Relaxed structures from a DFT study of ScBr2 adsorbed on Sc/Si-terminated ScSi(010) (axes c < a < b)

They can include metastable forms and reference structures, such as a clean host or a free molecule. Learned potentials proposed many of the starting structures, and made any amorphous part.

A slab (Br2Sc33Si32, net moment 1.9 μB), relaxed in rev-vdW-DF2 with the first 32 atoms held:
67
Lattice="10.8048 0 0 -0.896 10.7675 0 0 0 22.5" pbc="T T F"
Sc 0.619 0.673 6
Sc 6.022 0.673 6
Sc 3.096 3.365 6
Sc 8.499 3.365 6
Sc 0.171 6.057 6
Sc 5.574 6.057 6
Sc 2.648 8.749 6
Sc 8.051 8.749 6
Si 3.321 0.673 6.562
Si 8.723 0.673 6.562
Si 0.395 3.365 6.562
Si 5.798 3.365 6.562
Si 2.873 6.057 6.562
Si 8.275 6.057 6.562
Si -0.053 8.749 6.562
Si 5.35 8.749 6.562
Si 4.559 2.019 8.182
Si 9.961 2.019 8.182
Si 1.634 4.711 8.182
Si 7.036 4.711 8.182
Si 4.111 7.403 8.182
Si 9.514 7.403 8.182
Si 1.186 10.095 8.182
Si 6.588 10.095 8.182
Sc 1.858 2.019 8.744
Sc 7.26 2.019 8.744
Sc 4.335 4.711 8.744
Sc 9.738 4.711 8.744
Sc 1.41 7.403 8.744
Sc 6.812 7.403 8.744
Sc 3.887 10.095 8.744
Sc 9.289 10.095 8.744
Sc 4.56 2.015 10.934
Sc 9.967 2.024 10.936
Sc 1.633 4.715 10.934
Sc 7.031 4.706 10.936
Sc 4.106 7.396 10.934
Sc 9.51 7.404 10.941
Sc 1.192 10.102 10.934
Sc 6.591 10.094 10.941
Si 1.856 2.02 11.492
Si 7.266 2.018 11.507
Si 4.337 4.71 11.491
Si 9.732 4.712 11.507
Si 1.406 7.406 11.503
Si 6.81 7.395 11.497
Si 3.891 10.091 11.502
Si 9.292 10.102 11.497
Si 0.63 0.679 13.141
Si 6.02 0.675 13.143
Si 8.499 3.365 13.136
Si 0.173 6.055 13.143
Si 5.562 6.05 13.141
Si 8.051 8.749 13.116
Si 3.096 3.365 13.153
Si 2.648 8.749 13.158
Sc 3.32 0.676 13.58
Sc 0.399 3.362 13.587
Sc 5.794 3.367 13.587
Sc 2.873 6.054 13.58
Sc 5.372 8.745 13.615
Sc -0.075 8.752 13.616
Sc 8.727 0.668 13.696
Sc 8.271 6.062 13.696
Sc 8.052 8.749 15.716
Br 8.808 0.484 16.426
Br 8.19 6.246 16.426

A slab (Br2Sc33Si32, net moment 1.5 μB), relaxed in rev-vdW-DF2 with the first 32 atoms held:
67
Lattice="10.8048 0 0 -0.896 10.7675 0 0 0 22.5" pbc="T T F"
Sc 0.619 0.673 6
Sc 6.022 0.673 6
Sc 3.096 3.365 6
Sc 8.499 3.365 6
Sc 0.171 6.057 6
Sc 5.574 6.057 6
Sc 2.648 8.749 6
Sc 8.051 8.749 6
Si 3.321 0.673 6.562
Si 8.723 0.673 6.562
Si 0.395 3.365 6.562
Si 5.798 3.365 6.562
Si 2.873 6.057 6.562
Si 8.275 6.057 6.562
Si -0.053 8.749 6.562
Si 5.35 8.749 6.562
Si 4.559 2.019 8.182
Si 9.961 2.019 8.182
Si 1.634 4.711 8.182
Si 7.036 4.711 8.182
Si 4.111 7.403 8.182
Si 9.514 7.403 8.182
Si 1.186 10.095 8.182
Si 6.588 10.095 8.182
Sc 1.858 2.019 8.744
Sc 7.26 2.019 8.744
Sc 4.335 4.711 8.744
Sc 9.738 4.711 8.744
Sc 1.41 7.403 8.744
Sc 6.812 7.403 8.744
Sc 3.887 10.095 8.744
Sc 9.289 10.095 8.744
Sc 4.562 2.024 10.934
Sc 9.964 2.017 10.945
Sc 1.642 4.724 10.933
Sc 7.042 4.706 10.947
Sc 4.107 7.407 10.934
Sc 9.508 7.399 10.934
Sc 1.177 10.103 10.932
Sc 6.575 10.086 10.934
Si 1.859 2.028 11.508
Si 7.266 2.01 11.5
Si 4.337 4.713 11.5
Si 9.746 4.706 11.5
Si 1.401 7.409 11.489
Si 6.81 7.401 11.5
Si 3.88 10.102 11.489
Si 9.281 10.093 11.508
Si 0.613 0.679 13.144
Si 5.999 0.678 13.132
Si 8.521 3.345 13.148
Si 3.111 3.37 13.145
Si 0.165 6.079 13.132
Si 5.56 6.069 13.145
Si 8.047 8.733 13.144
Si 2.641 8.755 13.153
Sc 3.319 0.676 13.582
Sc 5.837 3.391 13.622
Sc 8.252 6.016 13.622
Sc 2.861 6.065 13.584
Sc -0.056 8.75 13.582
Sc 5.341 8.759 13.584
Sc 8.701 0.664 13.68
Sc 0.403 3.388 13.68
Sc 8.633 3.237 15.74
Br 8.355 0.735 16.39
Br 0.298 3.73 16.39

A slab (Br2Sc33Si32, net moment 1.9 μB), relaxed in rev-vdW-DF2 with the first 32 atoms held:
67
Lattice="10.8048 0 0 -0.896 10.7675 0 0 0 22.5" pbc="T T F"
Sc 0.619 0.673 6
Sc 6.022 0.673 6
Sc 3.096 3.365 6
Sc 8.499 3.365 6
Sc 0.171 6.057 6
Sc 5.574 6.057 6
Sc 2.648 8.749 6
Sc 8.051 8.749 6
Si 3.321 0.673 6.562
Si 8.723 0.673 6.562
Si 0.395 3.365 6.562
Si 5.798 3.365 6.562
Si 2.873 6.057 6.562
Si 8.275 6.057 6.562
Si -0.053 8.749 6.562
Si 5.35 8.749 6.562
Si 4.559 2.019 8.182
Si 9.961 2.019 8.182
Si 1.634 4.711 8.182
Si 7.036 4.711 8.182
Si 4.111 7.403 8.182
Si 9.514 7.403 8.182
Si 1.186 10.095 8.182
Si 6.588 10.095 8.182
Sc 1.858 2.019 8.744
Sc 7.26 2.019 8.744
Sc 4.335 4.711 8.744
Sc 9.738 4.711 8.744
Sc 1.41 7.403 8.744
Sc 6.812 7.403 8.744
Sc 3.887 10.095 8.744
Sc 9.289 10.095 8.744
Sc 4.554 2.013 10.936
Sc 9.96 2.022 10.941
Sc 1.639 4.717 10.936
Sc 7.038 4.708 10.941
Sc 4.116 7.402 10.934
Sc 9.52 7.409 10.934
Sc 1.182 10.095 10.934
Sc 6.582 10.088 10.934
Si 1.856 2.025 11.507
Si 7.253 2.016 11.497
Si 4.337 4.705 11.507
Si 9.745 4.714 11.497
Si 1.412 7.401 11.492
Si 6.816 7.399 11.502
Si 3.886 10.097 11.492
Si 9.286 10.098 11.503
Si 0.621 0.671 13.143
Si 6.016 0.661 13.141
Si 3.096 3.365 13.136
Si 8.499 3.365 13.116
Si 0.177 6.069 13.141
Si 5.572 6.058 13.143
Si 2.649 8.749 13.153
Si 8.051 8.749 13.158
Sc 3.323 0.67 13.587
Sc 8.717 0.694 13.616
Sc 8.28 6.035 13.615
Sc 2.87 6.06 13.587
Sc -0.05 8.749 13.58
Sc 5.347 8.748 13.58
Sc 0.391 3.369 13.697
Sc 5.803 3.361 13.695
Sc 8.501 3.361 15.716
Br 5.993 3.296 16.425
Br 0.201 3.433 16.427

A slab (Br2Sc33Si32, net moment 1.9 μB), relaxed in rev-vdW-DF2 with the first 32 atoms held:
67
Lattice="10.8048 0 0 -0.896 10.7675 0 0 0 22.5" pbc="T T F"
Sc 0.619 0.673 6
Sc 6.022 0.673 6
Sc 3.096 3.365 6
Sc 8.499 3.365 6
Sc 0.171 6.057 6
Sc 5.574 6.057 6
Sc 2.648 8.749 6
Sc 8.051 8.749 6
Si 3.321 0.673 6.562
Si 8.723 0.673 6.562
Si 0.395 3.365 6.562
Si 5.798 3.365 6.562
Si 2.873 6.057 6.562
Si 8.275 6.057 6.562
Si -0.053 8.749 6.562
Si 5.35 8.749 6.562
Si 4.559 2.019 8.182
Si 9.961 2.019 8.182
Si 1.634 4.711 8.182
Si 7.036 4.711 8.182
Si 4.111 7.403 8.182
Si 9.514 7.403 8.182
Si 1.186 10.095 8.182
Si 6.588 10.095 8.182
Sc 1.858 2.019 8.744
Sc 7.26 2.019 8.744
Sc 4.335 4.711 8.744
Sc 9.738 4.711 8.744
Sc 1.41 7.403 8.744
Sc 6.812 7.403 8.744
Sc 3.887 10.095 8.744
Sc 9.289 10.095 8.744
Sc 4.566 2.025 10.935
Sc 9.966 2.019 10.934
Sc 1.627 4.705 10.934
Sc 7.032 4.711 10.934
Sc 4.11 7.406 10.941
Sc 9.509 7.397 10.936
Sc 1.188 10.092 10.941
Sc 6.593 10.101 10.936
Si 1.862 2.016 11.502
Si 7.262 2.017 11.492
Si 4.332 4.715 11.502
Si 9.736 4.713 11.491
Si 1.402 7.4 11.497
Si 6.811 7.409 11.507
Si 3.895 10.098 11.497
Si 9.291 10.089 11.507
Si 0.618 0.675 13.143
Si 6.028 0.685 13.141
Si 0.166 6.045 13.141
Si 5.575 6.055 13.142
Si 2.649 8.748 13.115
Si 8.052 8.749 13.136
Si 3.097 3.365 13.158
Si 8.499 3.365 13.153
Sc 3.327 0.651 13.616
Sc 8.721 0.677 13.586
Sc 0.393 3.365 13.58
Sc 5.801 3.365 13.58
Sc 2.867 6.078 13.615
Sc 8.277 6.053 13.587
Sc -0.047 8.745 13.696
Sc 5.345 8.752 13.695
Sc 2.65 8.749 15.716
Br 0.143 8.683 16.426
Br 5.155 8.818 16.427
